DFT results

Within non-spin-polarized r2SCAN+rVV10//rev-vdW-DF2, the reaction CH3CH(CH3)OH* → CH3CH(CH3)O* + H* on C54-TiSi2(131) (remark: the same calculation in rev-vdW-DF2 missed its lab check; these minima needn't be the lowest) is found to have a ΔE‡_fwd relative to the local minimum adjoining the TS on the reactant side of 0.499 eV and a reverse barrier height measured from the first local minimum past the saddle point of 1.296 eV.